Calculated properties

Within transition-state theory on HSE06-D3(BJ) on r²SCAN+rVV10 geometries, a single sulfur atom on a suspended graphene membrane with one carbon atom missing (remark: not checked against measurements; only between two bound sites, not for getting free; rough, by a factor of ten or more; no tunnelling) is found to have a log10 of the rate of crossing the barrier through the sheet in s⁻¹ (from where it lands, 25 °C) of -28.4 and a log10 of the rate of crossing the barrier through the sheet in s⁻¹ (from where it lands, 400 °C) of -5.4. The reaction Si-O + H2O → Si-OH + H-O of one molecule with one Si-O bond in organosilicate glass (SiCOH) with one methyl group to each Si (modelled as Si22C22O33H66) (at one 1.63 Å bond picked as typical, with the attacked Si bonded to 3 O and 1 C, and the leaving O to 2 Si at an angle of 148° to the bond) was studied in r²SCAN on r²SCAN+rVV10 geometries (remark: barely checked against measurements; the glass is a bond-switching model; probably about 0.2 eV too low, to judge by coupled cluster on molecules), where its transition-state energy (relative to the free gas and the empty glass) equals 1.58 eV and its activation barrier (from the molecule's lowest state beside the bond) equals 1.71 eV. Within PBE0-D3(BJ), gaseous ZrCp(OH)3 is found to have a dipole moment of 2.66 D, a HOMO energy of -7.26 eV, a computed HOMO-LUMO gap of 6.92 eV, a zero-point energy of 318.9 kJ/mol, a standard entropy at 298 K of 460 J/(mol K) and a harmonic wavenumber of the strongest infrared band of 4008 cm-1. the aqueous cleavage of the Hf-N bond of Hf(NH2)3-NHHf(NH2)3 (a cluster model of a nitrogen-rich nitride of Hf) by H2O2 (keeping its O-O bond) (3 further explicit waters, etchant at 1 mol/L, a path on which the metal first binds the new group) was studied in ωB97M-V/SMD//B3LYP-D4 (remark: this method missed its lab check; rough, as its top isn't a saddle; the metal has fewer neighbors than in many solids, so may react far more easily than its film; the metal may hold too few waters; ωB97M-V's barriers on metals are below measured ones; forms with a further bridge, which can be much lower, were left out), where its Gibbs energy barrier at 25 °C (largest rise from the reactants or any minimum reached first, even off the path) equals 49.8 kJ/mol and its log10 of the Eyring rate per bond in s⁻¹ (25 °C, 1 mol/L of etchant) equals 4.1. SF6 adsorbed on bare Si(100), with buckled dimers (p(2×2)) (coverage 0.85 per nm², intact) was studied in HSE06-D3//r²SCAN+rVV10 (remark: the same calculation in r2SCAN+rVV10 missed its lab check; at best metastable, as a reacted form is lower in r2SCAN+rVV10), where its adsorption energy (negative if bound) equals -0.27 eV. gaseous MoCl2(NH2)⁺ (triplet, cation of: amidodichloromolybdenum) was studied in ωB97M-V//ωB97X-D3(BJ) (remark: the singlet is spin-contaminated, so the true gap is probably about twice this), where its electronic energy of the singlet relative to the triplet equals 0.27 eV. Within transition-state theory on HSE06-D3(BJ)//r²SCAN+rVV10, the reaction [C4H4N]* + HfCl4 → Cl* + [C4H4N]HfCl3 at a full inhibitor layer of pyrrole (bound by pyrrole + OH* → C4H4N* + H2O; 3.3 per nm²) on amorphous HfO2 with 6.7×10¹⁴ OH/cm² (1.19 nm² cell, gas at 10 Pa) (remark: not checked against measurements; from a constrained structure, not a true saddle; in the adsorbed product the ligand only bridges to the surface; one patch of a glass that a learned potential made; other bonds change too; the products lie above the transition state; with estimated vibrations) is found to have a log10 of the reverse rate constant in s⁻¹ (250 °C) of 7.8. Within RPBE, Si substituting for Cu at the coincidence interface of Al-terminated θ-CuAl2(001) with TiN(001) (one solute atom per 0.72 nm², matched at 1:4 surface cells, rotated by 0°, TiN strained by 0.3% and 0.3%) (remark: not checked against measurements; an idealized interface, with no sites tried inside the TiN) is found to have a segregation energy from a substitutional site in bulk CuAl2 (negative if bound) (most stable site) of 0.37 eV.